GeSiCSn (Cc, #9) by HISS => calculated minimum vertical band gap 0.751 eV